Simulation summary

CaCdP in C2/m by PET-OMat-S (machine-learned potential) → G_Hill 25.63 GPa, VRH-averaged elastic modulus E 65.51 GPa, maximum zone-centre vibrational frequency of the computational cell 259.4 cm-1, Hill-averaged Poisson ratio 0.278, longitudinal sound velocity v_l (polycrystalline) 4.500 km/s, v_t (polycrystal) 2.494 km/s
HfZrI4Cl2 in Pm, (2,2) superlattice by rev-vdW-DF2 → formation enthalpy -1.45 eV per atom
AgF2 (silver(II) fluoride) in Immm by SCAN+rVV10 → average DOS within approximately ±0.4 eV of the Fermi level 0.551 states/eV per atom
Ca4CdSnPb in R3m, (1,1) superlattice by DFT-r2SCAN → D_calc 4.462 g/cc, average nearest-neighbour interatomic distance 3.279 Å, lattice parameter a 5.404 Å, unit-cell parameter c 26.42 Å, mean separation ⟨d⟩ between tin and its 8 closest neighbors 3.297 Å, mean separation ⟨d⟩ between lead and its 8 closest neighbors 3.318 Å
ZrTiMn2Co2 in Imm2, (1,1) superlattice by DFT-PBEsol → average volume per atom 12.8 A^3/atom
ScCu2Ag2Sn in Imm2, (1,1) superlattice by PET-OMat-S (machine-learned potential) → average volume per atom 17.5 A^3/atom
Pd6AlIn in R-3m, (2,2) superlattice by PET-OMat-S (machine-learned potential) → average volume per atom 15.7 A^3/atom
CsRbMg2Sb2 in P4mm by HSEsol → average volume per atom 34.4 A^3/atom
NiHgGa in P42/mmc by WC → average volume per atom 17.0 A^3/atom
SrMgSb in I4/mmm by DFT-r2SCAN → lattice parameter a 4.609 Å, unit-cell parameter c 16.79 Å, D_calc 4.351 g/cc, average nearest-neighbour interatomic distance 3.192 Å, mean separation ⟨d⟩ between antimony and its 9 closest neighbors 3.256 Å
zinc-blende BP in F-43m by GFN1-xTB (tight binding) → hole effective mass (harmonic mean over directions) 0.236 m_e
Ag2ScAlO4 in P2/m, (3,3) superlattice by DFT (LDA) → effective mass of electrons 0.52 m_e
BaCaHg2Ge2 in P-3m1, (1,1) superlattice by PBEsol+D3(BJ) → average DOS within approximately ±0.4 eV of the Fermi level 0.258 states/eV per atom
Ag2InGaO4 in P2/c, (2,2) superlattice by SevenNet-l3i5 (machine-learned potential) → G_Hill 33.73 GPa, VRH-averaged elastic modulus E 92.41 GPa, Hill-averaged Poisson ratio 0.370, longitudinal sound velocity v_l (polycrystalline) 4.859 km/s, v_t (polycrystal) 2.210 km/s, Debye temperature from elastic constants 308.1 K
LaFeGe in P4/nmm by MACE-MPA-0 (machine-learned potential) → G_Hill 28.02 GPa, VRH-averaged elastic modulus E 70.54 GPa, elastic stiffness coefficient c11 106.1 GPa, elastic stiffness coefficient c12 17.67 GPa, elastic stiffness coefficient c13 34.02 GPa, elastic stiffness coefficient c33 61.67 GPa
Cr2TiSe4 in C2/m by PET-OMat-S (machine-learned potential) → average volume per atom 20.0 A^3/atom